DFT results

formula	space group	system	functional	remark	result	experiment
InAg₂La₅	I4/mcm, #140	neutral silver-on-lanthanum antisite defect (Ag_{La}) (14-fold site), 32-atom cell	r²SCAN+D4	-	D(E) averaged from about 0.4 eV below to about 0.4 eV above E_F 1.140 states/eV per atom	-
MgBiS2Br	C2/m	(100) surface, 12.6 Å film	HISS	-	E_vac − E_CBM 3.75 eV	-
manganese ditelluride	Cmcm, #63	-	MS0	-	D(E) averaged from about 0.4 eV below to about 0.4 eV above E_F 0.259 states/eV per atom; max. atomic spin moment m_s 3.585 μ_B	MnTe2 (cubic, Pa-3): ordered moment 5 μB (for Mn, 4.2 K)
GeSb2Te4	-	sheet	DFT-HSE06	doubtful	E_vac − E_VBM 5.40 eV	-
CuRuYLa	-	film with its surfaces parallel to the (110) planes, about 7 Å thick, with Ag for the outermost Cu	DFT-HSE06	-	WF 3.29 eV	-
diamond cubic tin (311)	-	7.9 Å film, hydrogen-capped	DFT (LDA)	-	E_vac − E_VBM 4.87 eV	-
AgCsBr₂	-	film with its surfaces parallel to the (100) planes, about 10 Å thick, with Cu for the outermost Ag	PBEsol+D3(BJ)	-	computed electronic band gap 2.13 eV	-
Ru₂BaO₆	Pbam, #55	-	DFT-r2SCAN	-	unit-cell parameter a 6.054 Å; b-axis length 10.14 Å; length of lattice vector c 3.764 Å; volumetric mass density 6.261 g/cm3; mean NN distance 1.997 Å; shortest interatomic distance 1.882 Å	-